DFT results

* CaPt2Zn3 (P6/mmm): LDA density of states within about 0.2 eV of the Fermi level 0.322 states/eV per atom
* Si4C3Ge (P-43m), at 1.5 GPa: HSEsol density of states within about 0.2 eV of the Fermi level 0.066 states/eV per atom
* La3YBi4 (Cmmm): AM05 density of states within about 0.2 eV of the Fermi level 0.147 states/eV per atom
* Zr6CdAg (Pm-3): PBEsol density of states within about 0.2 eV of the Fermi level 1.138 states/eV per atom, shear modulus (Hill average) 50.30 GPa, Young's modulus (Hill average) 130.6 GPa, elastic constant C11 204.7 GPa, elastic constant C12 59.65 GPa, elastic constant C44 39.23 GPa
* Cu5Sn (C2/m), on the lattice of Pt5Sn: HSE06 density of states within about 0.2 eV of the Fermi level 0.232 states/eV per atom
* Zr7Mo (P4/mmm): LDA density of states within about 0.2 eV of the Fermi level 1.507 states/eV per atom
* Y2Ga2Se (R-3m): HSE12 density of states within about 0.2 eV of the Fermi level 0.162 states/eV per atom
* AuCu2SiS4 (I-42m): rev-vdW-DF2 density of states within about 0.2 eV of the Fermi level 0.672 states/eV per atom
* ZrHfN2 (P-6m2): LDA density of states within about 0.2 eV of the Fermi level 0.252 states/eV per atom
* Pd5Hf (Cmmm), on the lattice of Pd5Zn: HSE06 density of states within about 0.2 eV of the Fermi level 0.250 states/eV per atom
* IrNiSi (P4_2/mmc): LDA density of states within about 0.2 eV of the Fermi level 0.402 states/eV per atom, shear modulus (Hill average) 82.65 GPa, Young's modulus (Hill average) 222.9 GPa, elastic constant C11 336.9 GPa, elastic constant C12 224.6 GPa, elastic constant C13 166.8 GPa
* HfTaCN (Pmma), on the lattice of HfZrCN: PBEsol density of states within about 0.2 eV of the Fermi level 0.282 states/eV per atom